Computed values

[r²SCAN+U] LaNiInRuO6 in P21/c: mass per unit volume = 6.84 g/cm³, energy relative to competing phases = 86 meV per atom
[r²SCAN+rVV10] Sc3MgPtP5 in R3m: mass per unit volume = 4.59 g/cm³, atomisation energy per atom = 5.04 eV/atom, density of states at the Fermi level = 0.20 per eV per atom
[r2SCAN meta-GGA] Hf2Sn4Ta2O13 in P1: mass per unit volume = 7.52 g/cm³
[r²SCANh] Na2Cu3O4 in Pnma: mass per unit volume = 4.81 g/cm³, energy relative to competing phases = 21 meV per atom
[r2SCAN meta-GGA] CrMn2Co3B3 in Pmma: mass per unit volume = 7.41 g/cm³, energy relative to competing phases = 25 meV per atom, atomisation energy per atom = 5.06 eV/atom, density of states at the Fermi level = 0.46 per eV per atom
[r2SCAN meta-GGA] La2Ge2AsN5 in P21, NM calculation: mass per unit volume = 5.97 g/cm³, atomisation energy per atom = 4.95 eV/atom
[r2SCAN meta-GGA] NaCa2Nb4S14 in P-1, NM calculation: mass per unit volume = 3.24 g/cm³, atomisation energy per atom = 4.62 eV/atom, density of states at the Fermi level = 0.546 per eV per atom
[r²SCAN+rVV10] B3C2N3 in R-3c: mass per unit volume = 2.28 g/cm³, energy relative to competing phases = 73 meV per atom, atomisation energy per atom = 7.06 eV/atom
[r²SCAN+rVV10] RhOSe in C2/c: mass per unit volume = 7.48 g/cm³, energy relative to competing phases = 89 meV per atom, atomisation energy per atom = 4.47 eV/atom, density of states at the Fermi level = 0.59 per eV per atom
[r²SCAN+U+rVV10] YCoTiI7 in C2/m: mass per unit volume = 4.73 g/cm³, energy relative to competing phases = 55 meV per atom
[r2SCAN meta-GGA] CoNiPd2 in Fm-3m: mass per unit volume = 10.38 g/cm³, energy relative to competing phases = 62 meV per atom, atomisation energy per atom = 4.36 eV/atom, density of states at the Fermi level = 0.71 per eV per atom
[r²SCAN+rVV10] CuPtS2 in P42/m: mass per unit volume = 8.01 g/cm³, energy relative to competing phases = 75 meV per atom, atomisation energy per atom = 4.43 eV/atom, density of states at the Fermi level = 0.49 per eV per atom
[GGA-PBEsol] praseodymium trihydride in Pnnm: mass per unit volume = 5.92 g/cm³, energy relative to competing phases = 6 meV per atom; vs measured: PrH3 (fcc, Fm-3m): density = 5.81 g/cm³
[r²SCAN+rVV10] Ga2TiS5 in P2/c: mass per unit volume = 3.47 g/cm³, energy relative to competing phases = 53 meV per atom, atomisation energy per atom = 4.32 eV/atom, density of states at the Fermi level = 0.12 per eV per atom
[r2SCAN meta-GGA] LaMg3N3 in I4132: mass per unit volume = 4.05 g/cm³, energy relative to competing phases = 258 meV per atom, atomisation energy per atom = 4.18 eV/atom
[r2SCAN meta-GGA] AuGeN in P63cm: mass per unit volume = 9.36 g/cm³, energy relative to competing phases = 189 meV per atom, atomisation energy per atom = 3.94 eV/atom, density of states at the Fermi level = 0.16 per eV per atom